Computed values

α-quartz SiO$_{2}$ (P3$_{2}$21), point defect N$_{O}$, spin-1/2 center with charge 0 and roughly C1 symmetry by PBEsol on HSE06 geometries -> total spin population on the N atoms 0.81 electrons, total spin population on the O atoms 0.17 electrons, total spin population on the Si atoms 0.02 electrons